dried amorphous SiO2, with strained, exposed Si and 1.4 free OH per nm², C atom (bonded to H and 2 C) of intact adsorbed acetylacetone (enol), coverage 0.69 per nm² by PBEsol ΔSCF on r²SCAN+rVV10 geometries (remark: its lab check passed, but had no case like this; one small patch, and a learned potential made the glass; the surface is metastable, as it has a lower form; at best metastable, as a reacted form is lower) -> binding energy Eb of the carbon 1s level with respect to the vacuum level of the surface without adsorbates (calibrated to one measured line) 291.12 eV